Task: estimate the r2SCAN with HSE06 band edges result for interstitial Li in trigonal Li2Pt(IO3)6 in P3 (remark: further charges may be stable).
Answer: photoluminescence linewidth at room temperature for recombination of a valence-band hole with the defect in charge state 0 0.64 eV

Task: estimate the r2SCAN+rVV10 with HSE06 band edges result for a Ge monovacancy in monoclinic Sc2GeTe4 in C2/m (under the most favorable growth conditions for the defect).
Answer: E_form at the VBM (q = 0) 0.38 eV, E_form at the VBM (q = -1) 0.39 eV and E_form at the VBM (q = -2) 0.40 eV